With MACE-MPA-0 (machine-learned potential), we obtain for Cr3Fe3Ga2 [Pmmm, no. 47] a formation energy of 0.0 eV per atom.

With PBEsol+DMFT, we obtain for Ti5Se4 [I4/m] a largest lasting moment of a d shell in the paramagnet of 0.242 μB, a largest instantaneous moment of a d shell of 1.649 μB and a mass enhancement of the quasiparticles of 1.286.

Calculations on Sr2Ag2CoO2Se2 [I4/mmm] with HSE06 hybrid DFT yield a formation energy of -1.5 eV per atom.

With r2SCAN meta-GGA, we obtain for ScTiMn4 [F-43m] (spins up-up-down-down) a density of states within about 0.2 eV of the Fermi level of 0.780 states/eV per atom and a largest spin moment on one atom of 2.495 μB.